MACE-MPA-0 (machine-learned potential) gives a neutral Se vacancy (site 5 of 8) in Cd4HgZn3Se8 [Cm] (32-atom cell, from the pure elements) a formation energy E_f of 3.0 eV.
DFT-PBEsol predicts that a neutral Al vacancy (8-fold site) in tetragonal Al3 Co1 Ru2 [P4/mmm, No. 123] (24-atom cell, from the pure elements) has a formation energy E_f of 4.6 eV.
MACE-MPA-0 (machine-learned potential) gives a neutral Rh vacancy in RhNiCu2Al4 [Amm2] (32-atom cell, from the pure elements) a formation energy E_f of 2.1 eV.
hybrid DFT (HSE06) gives a neutral Si vacancy (site 4 of 11) in monoclinic C1 Ge4 Si11 [Cm, No. 8] (32-atom cell, from the pure elements) (remark: doubtful: it includes the strain energy of another functional's geometry) a formation energy E_f of 3.2 eV.
r2SCAN+rVV10 gives a neutral Nb antisite on the Ru site in orthorhombic Fe1 Nb1 Pt1 Ru1 [Pmmm, No. 47] (32-atom cell, from the pure elements) (remark: doubtful: it includes the strain energy of another functional's geometry) a formation energy E_f of 0.8 eV.
optB88-vdW gives a neutral Si vacancy in tetragonal La1 Mg2 Si2 [P4/mmm, No. 123] (40-atom cell, from the pure elements) (remark: doubtful: it includes the strain energy of another functional's geometry) a formation energy E_f of 1.0 eV.
PET-OMat-S (machine-learned potential) predicts that a neutral As antisite on the Al site (next to 2 As and 2 P) in monoclinic Al4 As5 In4 P3 [Cm, No. 8] (32-atom cell, from the pure elements) has a formation energy E_f of 2.1 eV.
DFT (r2SCAN) predicts that a neutral Al vacancy in tetragonal Al1 Ga1 Mg6 [P4/mmm, No. 123] (64-atom cell, from the pure elements) has a formation energy E_f of 0.9 eV.
hybrid DFT (HSE06) predicts that a neutral La vacancy (14-fold site) in Mg3La4 [P2/m] (28-atom cell, Mg-rich) (remark: doubtful: it includes the strain energy of another functional's geometry) has a formation energy E_f of 0.6 eV.
r2SCAN+SOC gives a neutral Te interstitial in Cd6Se5Te [Pmm2] (24-atom cell, from the pure elements) a formation energy E_f of 2.1 eV.
DFT (LDA) gives a neutral Ge antisite on the Si site in orthorhombic Ge4 Si1 Sn3 [Amm2, No. 38] (32-atom cell, from the pure elements) (remark: doubtful: it includes the strain energy of another functional's geometry) a formation energy E_f of -0.2 eV.
DFT (LDA) predicts that a neutral Pd antisite on the Bi site in tetragonal Bi1 Pd6 Ta1 [P4/mmm, No. 123] (32-atom cell, from the pure elements) (remark: doubtful: it includes the strain energy of another functional's geometry) has a formation energy E_f of 0.3 eV.
DFT-PBEsol gives a neutral O vacancy (site 4 of 8) in monoclinic O8 Ti1 V3 [Pm, No. 6] (24-atom cell, from the pure elements) a formation energy E_f of 4.7 eV.
r2SCAN+SOC gives a neutral Sb vacancy in tetragonal As1 Ga1 In2 Sb2 [I-4m2, No. 119] (30-atom cell, from the pure elements) (remark: doubtful: it includes the strain energy of another functional's geometry) a formation energy E_f of 2.6 eV.
hybrid DFT (HSE06) predicts that a neutral Ca antisite on the Sr site (site 1 of 2) in monoclinic Ca1 Pb1 S4 Sr2 [P2/m, No. 10] (32-atom cell, from the pure elements) has a formation energy E_f of 0.0 eV.
DFT (r2SCAN) gives a neutral Bi-on-As antisite in Ca2BiAs [P4/mmm] (32-atom cell, from the pure elements) (remark: doubtful) a formation energy E_f of 0.8 eV.